[DFT (r2SCAN)] fcc Rh symmetric tilt Σ5 (210)/[001] GB with Co solute, replacing Rh at the most compressed boundary site, coverage of one solute atom per 0.81 nm² (remark: this method missed its lab check): segregation energy from a substitutional site in bulk Rh (negative if bound) = -0.06 eV